Sc-Ni-Al compound Sc3Ni4Al2 (space group C2/m)
functional: r2SCAN meta-GGA
B0: 108 GPa